compound  space group  case  theory  maximum first-shell C–neighbour separation r_max [Å]  average lateral strain [%]
GeC  Pm, monoclinic  [100] axis strained uniaxially by +2%  r2SCAN meta-GGA  1.992  -0.247